Simulation summary

compound; symmetry; functional; electron DOS effective mass [m0]; conduction band effective density of states Nc at 300 K [cm⁻³]; splitting between the lowest and second-lowest conduction bands [eV]; valence-band hole effective mass [m0]; valence band DOS mass [m0]; valence band effective density of states Nv at 300 K [cm⁻³]
rhombohedral Sr₇CaPt₂O₁₂; R32; DFT (r2SCAN); 13; 1.2e+21; 0.00; 2.4; 2.4; 9.5e+19
wurtz-stannite Li₂CdGeS₄; -; DFT (r2SCAN); 0.31; 4.3e+18; 0.43; 1.6; 2.2; 8.4e+19